Calculated properties

At the r²SCAN level, tetragonal Cu₃GaS₄ in I4̄2m shows an elastic stiffness constant C11 of 105 GPa, an elastic stiffness constant C12 of 81.1 GPa, an elastic stiffness constant C13 of 76.8 GPa, an elastic stiffness constant C33 of 115 GPa, an elastic stiffness constant C44 of 39.4 GPa and an elastic stiffness constant C66 of 40.1 GPa.

At the r²SCAN+rVV10 level, monoclinic Cs₂Bi₂US₆ in C2/m shows an elastic stiffness constant C11 of 71.4 GPa, an elastic stiffness constant C12 of 24.0 GPa, an elastic stiffness constant C13 of 17.5 GPa, an elastic stiffness constant C22 of 72.3 GPa, an elastic stiffness constant C23 of 19.8 GPa and an elastic stiffness constant C33 of 52.3 GPa.

According to r²SCAN, CaHfF6 in Fm-3m has an elastic stiffness constant C11 of 164 GPa, an elastic stiffness constant C12 of 11.0 GPa and an elastic stiffness constant C44 of 8.7 GPa.

At the r²SCAN level, monoclinic Ti₃Zn₂Al₄ in C2/m shows an elastic stiffness constant C44 of 92.3 GPa, an elastic stiffness constant C55 of 86.4 GPa, an elastic stiffness constant C66 of 86.9 GPa, an elastic stiffness constant C15 of -4.0 GPa, an elastic stiffness constant C25 of -10.2 GPa and an elastic stiffness constant C35 of -8.8 GPa.

According to r²SCAN, tetragonal CaY₂As₂ in P4/mbm has an elastic stiffness constant C11 of 131 GPa, an elastic stiffness constant C12 of 41.7 GPa, an elastic stiffness constant C13 of 34.0 GPa, an elastic stiffness constant C33 of 150 GPa, an elastic stiffness constant C44 of 39.7 GPa and an elastic stiffness constant C66 of 58.9 GPa.

At the r²SCAN level, orthorhombic Mg₆In₅Sn in Immm shows an elastic stiffness constant C11 of 76.4 GPa, an elastic stiffness constant C12 of 29.6 GPa, an elastic stiffness constant C13 of 33.8 GPa, an elastic stiffness constant C22 of 85.4 GPa, an elastic stiffness constant C23 of 31.9 GPa and an elastic stiffness constant C33 of 72.9 GPa.

At the r²SCAN level, monoclinic Au₃Zn₇ in C2/m shows an elastic stiffness constant C11 of 166 GPa, an elastic stiffness constant C12 of 98.9 GPa, an elastic stiffness constant C13 of 90.8 GPa, an elastic stiffness constant C22 of 144 GPa, an elastic stiffness constant C23 of 105 GPa and an elastic stiffness constant C33 of 151 GPa.

At the r²SCAN level, Tl(NO3)2 in P1 shows an elastic stiffness constant C45 of 3.0 GPa, an elastic stiffness constant C46 of -1.1 GPa and an elastic stiffness constant C56 of -1.0 GPa.

According to r²SCAN, orthorhombic La₅Co₂In in Immm (remark: elastically unstable) has an elastic stiffness constant C44 of -12.2 GPa, an elastic stiffness constant C55 of 23.1 GPa and an elastic stiffness constant C66 of -14.7 GPa.

At the r²SCAN level, orthorhombic BaSr₂ in Immm shows an elastic stiffness constant C44 of 11.5 GPa, an elastic stiffness constant C55 of 1.3 GPa and an elastic stiffness constant C66 of 10.4 GPa.

At the r²SCAN level, MgH4C4O6 in C2/c shows an elastic stiffness constant C46 of -3.9 GPa.

According to r²SCAN, hexagonal HfZrSbP in P6₃mc has an elastic stiffness constant C11 of 189 GPa, an elastic stiffness constant C12 of 78.0 GPa, an elastic stiffness constant C13 of 94.4 GPa, an elastic stiffness constant C33 of 213 GPa and an elastic stiffness constant C44 of 116 GPa.

According to r²SCAN, Ni3Sb2Te2 in Cm has an elastic stiffness constant C46 of 1.1 GPa.

At the r²SCAN+rVV10 level, monoclinic Cu₂CdSnTe₃S in Cm shows an elastic stiffness constant C46 of -0.4 GPa.

At the r²SCAN+rVV10 level, triclinic BaAg₂GeSeS₃ in P1 shows an elastic stiffness constant C45 of 0.9 GPa, an elastic stiffness constant C46 of 1.8 GPa and an elastic stiffness constant C56 of -4.2 GPa.

At the r²SCAN level, triclinic MnTi₅Se₁₀ in P1̄ shows an elastic stiffness constant C11 of 120 GPa, an elastic stiffness constant C12 of 19.6 GPa, an elastic stiffness constant C13 of 25.9 GPa, an elastic stiffness constant C22 of 61.7 GPa, an elastic stiffness constant C23 of 27.5 GPa and an elastic stiffness constant C33 of 95.8 GPa.